{"formula": "L12 CrPt₃", "case": "Ir_{Cr}, 1 in 8", "xc": "r²SCAN-L", "remark": "doubtful: it includes the strain energy of another functional's geometry", "substitutional energy [eV]": 1.68}
{"formula": "hexagonal Sc₅Si₃", "sg": "P6₃/mcm", "case": "Lu_{Sc} (15-fold site), 1 in 30", "xc": "r²SCAN+SOC", "remark": "doubtful: it includes the strain energy of another functional's geometry", "substitutional energy [eV]": 0.08}
{"formula": "orthorhombic Ba₂CuO₃", "sg": "Immm", "case": "Sn_{Cu}, 1 in 5", "xc": "HSE06", "substitutional energy [eV]": -1.01}
{"formula": "tetragonal TaCoCuAl", "sg": "P4mm", "case": "Fe_{Co}, 1 in 8", "xc": "HSE06", "substitutional energy [eV]": 0.74}